Computed values

| Compound | Case | Theory | Remark | Result |
|---|---|---|---|---|
| pristine Ru(0001) | surface Ru atom (bonded to H and 9 Ru, and to Si of the adsorbate; 0.1 Å above the adsorbate-free surface's top heavy atom; one of 3 alike) beside reacted SiH3(NMe2) (split into C2H6NSi (on Ru) and 3 × H (on Ru)), adsorbate coverage of 0.99 per nm² | PBEsol ΔSCF on r²SCAN+rVV10 geometries | its lab check passed, but had no case like this; other products may be lower | Ru 3d5/2 XPS peak position on a Fermi-referenced binding-energy scale calibrated with one measured line 279.61 eV; Ru 3d5/2 BE shift from the substrate signal -0.38 eV |
| bare (110) face of RuAl | surface Ru atom (bonded to 6 Al and 4 Ru, and to Cl and In of the adsorbate; 0.1 Å above the adsorbate-free surface's top heavy atom) beside reacted InCl3 (split into ClIn (on Ru) and 2 × Cl (on Al and Ru)), adsorbate coverage of 1.00 per nm² | PBEsol ΔSCF on r²SCAN+rVV10 geometries | its lab check passed, but had no case like this; its calibration, in a metal, may not carry over; other products may be lower | Ru 3d5/2 XPS peak position on a Fermi-referenced binding-energy scale calibrated with one measured line 278.82 eV |